First-principles data

Experiment gives TiO2 (anatase, I41/amd) a mean surface energy of 0.7 J/m². According to WC, the (110) surface plane of anatase titanium(IV) oxide [I41/amd] (6.7 Å slab) (remark: doubtful: it includes the strain energy of another functional's geometry) has a surface formation energy of 1.36 J m⁻². According to HISS, the (010) surface plane of RbFr4Br5 [Immm] (10.9 Å slab) (remark: doubtful: it includes the strain energy of another functional's geometry) has a surface formation energy of 0.08 J m⁻². According to rMS-RPBEl, the (101) surface of RuNi2Al3 [P4/mmm] (11.2 Å film) (remark: doubtful: it includes the strain energy of another functional's geometry) has a surface formation energy of 2.60 J m⁻². According to TM, the (100) surface plane of GaIn5Sb6 [C2] (13.7 Å slab) (remark: doubtful: it includes the strain energy of another functional's geometry) has a surface formation energy of 0.46 J m⁻².